{"formula": "NbRh–a-HfO2 interface", "xc": "DFT (r2SCAN)", "remark": "a learned potential made the glass", "vacuum WF of the gate electrode with the dielectric removed [eV]": 4.052, "unrelaxed work of adhesion [J/m^2]": 2.710}
{"formula": "largely disordered Mg3Tl–a-Al2O3 interface, with 4.5 O/nm² at the interface", "xc": "DFT (r2SCAN)", "remark": "a learned potential made the glass", "vacuum WF of the gate electrode with the dielectric removed [eV]": 3.865}
{"formula": "Ca3Zr–a-Al2O3 interface", "xc": "DFT (r2SCAN)", "remark": "a learned potential made the glass", "vacuum WF of the gate electrode with the dielectric removed [eV]": 2.778}
{"formula": "Ru3Ir–a-HfO2 interface", "xc": "DFT (r2SCAN)", "remark": "a learned potential made the glass", "vacuum WF of the gate electrode with the dielectric removed [eV]": 4.547, "unrelaxed work of adhesion [J/m^2]": 2.120}
{"formula": "crystalline AlMo–a-Al2O3 interface, with 4.5 O/nm² at the interface", "xc": "DFT (r2SCAN)", "remark": "a learned potential made the glass", "vacuum WF of the gate electrode with the dielectric removed [eV]": 4.778, "unrelaxed work of adhesion [J/m^2]": 2.595}
{"formula": "largely disordered Pd3Ba–a-HfO2 interface, with 4.5 O/nm² at the interface", "xc": "DFT (r2SCAN)", "remark": "a learned potential made the glass", "vacuum WF of the gate electrode with the dielectric removed [eV]": 3.381}
{"formula": "crystalline HfZrC2 on amorphous HfO2 with 4.5 O/nm² between them", "xc": "DFT (r2SCAN)", "remark": "a learned potential made the glass", "vacuum WF of the gate electrode with the dielectric removed [eV]": 4.651}
{"formula": "WSi on amorphous HfO2", "xc": "DFT (r2SCAN)", "remark": "a learned potential made the glass", "vacuum WF of the gate electrode with the dielectric removed [eV]": 4.635, "unrelaxed work of adhesion [J/m^2]": 1.607}